First-principles data

compound & space group & method & remark & net spin moment [Bohr magnetons per atom] \\
\hline
SiSe & Cmc21 & optB86b-vdW & - & 0.00 \\
CoK2O2 & #14 & DFT (r2SCAN) & - & 0.00 \\
La2PbTe & P4/mmm & r2SCAN+rVV10 & - & 0.00 \\
HoN2Ta & #194 & DFT (r2SCAN) & 4f moments left out & 0.00 \\
InIrNi & #12 & DFT (r2SCAN) & - & 0.19 \\
Hf2N3Sc2 & #12 & r2SCAN+rVV10 & - & 0.00 \\
O9Sr4Ta2 & #165 & r2SCAN+rVV10 & - & 0.00 \\
La4Pd3Bi8 & P-4m2 & r2SCAN+rVV10 & - & 0.00 \\
GeSb3Th4 & #13 & DFT (r2SCAN) & - & 0.00 \\
BaS4SiSr & #11 & hybrid DFT (HSE06) & - & 0.00 \\
Li2Se4SnSr & #121 & DFT (r2SCAN) & - & 0.00 \\
Ni4SnGe3 & P21/m & DFT (r2SCAN) & - & 0.00 \\
Ag2In2S5Zn & #122 & DFT (r2SCAN) & - & 0.00 \\
GaP15Pd48 & #8 & DFT (r2SCAN) & - & 0.00 \\
alpha-OPb & #129 & vdW-DF-cx & - & 0.00 \\
AgAuSe4 & #11 & DFT (r2SCAN) & - & 0.00 \\